First-principles data

| Crystal | Symmetry | System | Method | Remark | Result |
|---|---|---|---|---|---|
| skutterudite CoAs3 | - | [001]–[110] shear strain: +1.5% | MACE-MPA-0 (machine-learned potential) | - | energy relative to the unstrained cell 0.797 meV/atom; shear stress 0.959 GPa |
| orthorhombic AgCuAu2Sn2 | Cmcm | +1.2% isotropic strain within the (001) plane | GGA-PBE | doubtful | energy relative to the unstrained cell 1.732 meV/atom |
| monoclinic ordered Sn0.25Ge0.75Se | Pm | uniaxial strain ε = +0.75% along [010] | LDA | - | energy relative to the unstrained cell 0.241 meV/atom; uniaxial stress, positive in tension 0.509 GPa |
| tetragonal ordered Cs0.5Rb0.5Cl | P4/mmm | +2% isotropic strain within the (001) plane | PET-MAD-S 1.6 (machine-learned potential) | - | energy relative to the unstrained cell 3.767 meV/atom; mean in-plane stress, positive in tension 0.878 GPa |